Simulation summary

We ran SCAN on TeO2 in P43212 and found that its calculated band gap is 3.1 eV. In the lab, it shows an optical gap of 3.75 eV (α).
When HfZr2NbO8 in Pmm2, #25 (uniaxial strain ∥ [100]: +3%, transverse dimensions constant) is calculated with DFT (PBE), the calculated band gap is 0.0 eV.
When ThRh2 in P63/mmc, #194 (pressure: 6 GPa) is calculated with r2SCAN meta-GGA, the calculated band gap is 0.0 eV.
When a nanosheet of ZrSSe (both in-plane lattice constants changed by -1.6%) is calculated with HSE06@PBE, the calculated band gap is 1.3 eV.
When YSc4N5 in R-3m, #166 (biaxial ε∥ = -4.5%, (0001) plane) is calculated with DFT-LDA, the calculated band gap is 0.0 eV.
When CrSi2 in Fm-3m, #225 is calculated with DFT (PBEsol), the calculated band gap is 0.0 eV. As measured, CrSi2 (P6222) has a band gap of 0.34 eV (300 K, bulk sample).
We ran DFT (PBEsol) on LiCuBr2 in Pmn21 (on the lattice of LiCuCl2) and found that its calculated band gap is 1.5 eV.
We ran LAK on LaAgSTe in P21/c, #14 (biaxial ε∥ = +1.6%, (010) plane) and found that its calculated band gap is 1.1 eV.